Crystal & Symmetry & System & Method & Remark & Result & observed \\
\hline
ZnPbS$_{2}$ & Cm & (010) biaxial strain, ε = +0.75% & DFT-LDA & - & hole mass (harmonic mean over directions) 0.459 m_e & - \\
BeCd$_{2}$Se$_{3}$ & P3m1 & - & GGA-PBEsol & - & hole mass (harmonic mean over directions) 0.240 m_e; shear modulus (Hill average) 18.46 GPa; Young's modulus (Hill average) 49.91 GPa; elastic constant C11 75.98 GPa; elastic constant C12 39.97 GPa & - \\
GeSi$_{5}$ & P3m1 & - & GGA-PBE & - & hole mass (harmonic mean over directions) 0.196 m_e & - \\
CHfSiO$_{6}$ & P1 & under biaxial strain of +3% in the (100) plane, other dimensions fixed & GGA-PBEsol & doubtful & hole mass (harmonic mean over directions) 2.498 m_e & - \\
InGa2AlS6 & R3 & - & RPBE & - & hole mass (harmonic mean over directions) 0.638 m_e & - \\
lanthanum yttrium oxide (LaYO$_{3}$) & P3m1 & (0001) biaxial strain, ε = +1.2% & PW91 & doubtful & hole mass (harmonic mean over directions) 1.206 m_e & - \\
TiGeO4 & F-43m & on the lattice of SiGeO4 & r²SCAN & doubtful & hole mass (harmonic mean over directions) 2.323 m_e & - \\
α-gallium nitride & - & - & GGA-PBE & - & hole mass (harmonic mean over directions) 0.381 m_e & hole mass = 0.8 m_e (wurtzite, approximate) \\
zinc-blende gallium arsenide & - & (001) biaxial strain, ε = -3% & GGA-PBEsol & - & hole mass (harmonic mean over directions) 0.075 m_e; energy relative to the unstrained cell 15.62 meV/atom; mean in-plane stress, positive in tension -3.739 GPa & unstrained GaAs (zinc blende, F-43m): hole mass = 0.5 m_e \\
Hf$_{3}$Si$_{3}$N$_{8}$ & R3 & - & rev-vdW-DF2 & - & hole mass (harmonic mean over directions) 1.820 m_e & - \\
NbScMg$_{4}$O$_{8}$ & I$\bar{4}$ & - & GGA-PBE & doubtful & hole mass (harmonic mean over directions) 5.545 m_e & - \\
quartz (silica) & P3$_{2}$21 & (0001) biaxial strain, ε = -0.5% & r²SCAN & doubtful & hole mass (harmonic mean over directions) 3.282 m_e & - \\
ordered InP$_{0.25}$As$_{0.75}$ & Cm & - & LAK & - & hole mass (harmonic mean over directions) 0.108 m_e & - \\
SnTiSr$_{2}$O$_{6}$ & P4/mmm & keeping the Ba$_{2}$TiSnO$_{6}$ lattice & DFT-LDA & doubtful & hole mass (harmonic mean over directions) 1.112 m_e & - \\
magnesium germanium nitride (MgGeN$_{2}$) & R$\bar{3}$m & - & GGA-PBE & - & hole mass (harmonic mean over directions) 0.701 m_e; shear modulus (Hill average) 144.6 GPa; Young's modulus (Hill average) 340.7 GPa; elastic constant C11 414.6 GPa; elastic constant C12 97.57 GPa & - \\
InGaSSe & - & sheet, +2% uniaxial strain along a shortest lattice vector & PBEsol+D3(BJ) & - & hole mass (harmonic mean over directions) 0.275 m_e; energy relative to the unstrained cell 2.251 meV/atom; uniaxial stress, positive in tension 1.159 N/m & - \\
AuKO$_{5}$ & Ibam & - & GGA-PBE & doubtful & hole mass (harmonic mean over directions) 3.944 m_e & - \\
ordered MoS$_{0.25}$Se$_{1.75}$ & Pm & (001) biaxial strain, ε = -3% & GFN1-xTB (tight binding) & doubtful: it relaxed to a cell whose proportions differ from the given one's by over 8% & hole mass (harmonic mean over directions) 1.641 m_e; energy relative to the unstrained cell 18.38 meV/atom; mean in-plane stress, positive in tension -5.170 GPa & - \\
cadmium metavanadate (CdV$_{2}$O$_{6}$) & C2/m & keeping the ZnV$_{2}$O$_{6}$ lattice & GGA-PBEsol & doubtful & hole mass (harmonic mean over directions) 2.372 m_e & - \\
arsenic triselenide (As$_{2}$Se$_{3}$) & C2/m & - & PBE+D3(BJ) & - & hole mass (harmonic mean over directions) 0.265 m_e & - \\
ordered AgTa$_{0.5}$Nb$_{0.5}$O$_{3}$ & R3 & (0001) biaxial strain, ε = +1% & GGA-PBEsol & - & hole mass (harmonic mean over directions) 1.849 m_e; energy relative to the unstrained cell 1.564 meV/atom; mean in-plane stress, positive in tension 2.296 GPa & - \\
ordered Ba$_{0.5}$Sr$_{0.5}$HfO$_{3}$ & P4/mmm & +2.4% strain applied along the [001] axis & rev-vdW-DF2 & doubtful & hole mass (harmonic mean over directions) 1.184 m_e & - \\
AsBN$_{2}$ & R3m & - & DFT-LDA & - & hole mass (harmonic mean over directions) 1.436 m_e & - \\
NaLi2F3 & I4/mmm & - & GGA-PBEsol & doubtful & hole mass (harmonic mean over directions) 2.271 m_e & - \\